1. wurtzite Al₀.₆₇Sc₀.₃₃N(0001) film sandwiched between two Mo(110) electrodes under short-circuit boundary conditions, 8 cation planes thick, ordered alloy with zigzag chains of the rarer cation, at +2% biaxial strain, bcc Mo strained to fit the film, abrupt single-domain model: PBEsol with a finer k-mesh on r²SCAN+rVV10 geometries (remark: the same calculation in r2SCAN+rVV10 missed its lab check; the electrode is strained by up to 5.7%; includes any change in the interface's bonding) electron barrier with polarization pointing away from the electrode minus that with it pointing toward the electrode -0.22 eV
2. hydroxylated α-cristobalite SiO₂(101) (single silanols, 4.9 OH/nm²), band of the Si-O stretch of O bonded to Hf and Si (mixed with the Hf-O stretch of O bonded to Hf and Si; one mode per cell) at the reacting site before the step Hf-O-H* + AlMe3 → Hf-O-AlMe2* + CH4 (earlier: HfCl4 binds at O-H and loses Cl as HCl, then H2O replaces the grafted group's Cl with OH, releasing HCl (three times)), 1.6 nm² supercell: r²SCAN+rVV10 average interatomic distance in the bonds that stretch 1.608 Å, Cartesian harmonic force constant k coupling the two atoms along their bond 26.6 eV/Å², band composition (share of the assigned motion) 49 %
3. amorphous In-Ga oxide (In:Ga = 1:2), In atom (bonded to 5 O; 3.99 Å from the defect) at an O vacancy (charge 0; the missing O was bonded to 2 In and 1 Ga; nearest metals Ga at 1.5 Å, In at 1.8 Å, In at 2.3 Å, Ga at 3.4 Å and Ga at 3.4 Å): r²SCAN (remark: such values missed their lab check, which had only other elements; a learned potential made the glass) ¹¹⁵In NMR quadrupolar coupling parameter C_Q 161 MHz, electric-field-gradient (EFG) asymmetry η 0.72
4. HfZrO4 (Pc), C on O's site next to Si on Hf's site, polar orthorhombic phase, Hf and Zr in alternate (001) planes, charge -1, spin 1/2, on the O site with 2 Hf and 2 Zr at a mean 2.19 Å, about C1 symmetry: DD-PBE0 on HSE06 geometries (remark: this charge is never the stable one) spin population summed over all C atoms 0.70 electrons, spin population summed over all Hf atoms 0.04 electrons, spin population summed over all O atoms 0.18 electrons, spin population summed over all Si atoms 0.00 electrons, spin population summed over all Zr atoms 0.07 electrons
5. amorphous gallium-zinc oxide (1:2 Ga:Zn), O atom (bonded to 5 Zn; to 4 Zn without the defect; 2.90 Å from the defect) at interstitial H (charge -1; as H on metal; nearest metals Zn at 1.6 Å, Zn at 2.0 Å, Zn at 2.4 Å, Ga at 2.5 Å and Ga at 2.9 Å): r²SCAN (remark: not checked against measurements; a learned potential made the glass; usually not the lowest form at this charge; includes a lasting rearrangement of the glass; without the cell's charged background, about 0.2 eV higher per unit of positive charge; with the core hole its sign may differ) initial-state oxygen 1s core-electron binding energy minus its mean value in the film without defects -0.44 eV, O 1s binding energy shift in the initial-state approximation, relative to the same atom without the defect 0.02 eV
6. amorphous InGaZnO4 of low density (5.53 g/cm³), O atom (bonded to 1 In, 1 Ga and 1 Zn; 3.04 Å from the defect) at an O vacancy holding one H (charge -1; as H on metal; the missing O was bonded to 1 Ga and 2 Zn; nearest metals Zn at 1.2 Å, Zn at 1.8 Å, Ga at 1.9 Å, Zn at 3.3 Å and Ga at 3.8 Å): LAK on r²SCAN geometries (remark: such values missed their lab check; a learned potential made the glass; it may ionize in a larger cell; metals trap two of the electrons, and in HSE06 such forms are almost never as stable as charge +1) electric quadrupole coupling constant C_Q of the O-17 nucleus 4.36 MHz
7. rhodium aluminide (Pm-3m, no. 221), bismuth diffusion via vacancies, occupying the Rh lattice site, associated with a missing Rh atom: PBEsol on r²SCAN geometries (remark: the same calculation in r2SCAN missed its lab check; may not be converged with the cell's size; an upper bound) Ea for diffusion at constant cv 2.98 eV
8. 4H-silicon carbide, carbon-site beryllium (Be_C), 4H polytype, charge +1, spin 3/2, on the quasi-cubic site of C, about C3v symmetry, nucleus: C with 4 Si at 1.87 to 1.89 Å, 3.12 Å from the atom with the most spin, mean of 6 alike: r²SCAN on HSE06 geometries (remark: this charge is never the stable one) net unpaired spin inside the atomic Voronoi polyhedron 0.070 electrons